Calculated properties

[r2SCAN (VASP)] SiC in F-43m, Te on Si's site at the intrinsic stacking fault on (111), charge 0, relative to its site in the bulk (remark: not checked against measurements; the charge may not stay on the guest; a lower structure may be missing): site energy (0.3 Å from the fault's middle towards the cation face, in hexagonal stacking) = 0.717 eV, site energy (2.2 Å from the fault's middle towards the anion face, in hexagonal stacking) = 0.438 eV, site energy (2.8 Å from the fault's middle towards the cation face, in cubic stacking) = 0.492 eV, site energy (4.7 Å from the fault's middle towards the anion face, in cubic stacking) = 0.301 eV, site energy (12.3 Å from the fault's middle towards the anion face, in cubic stacking) = 0.008 eV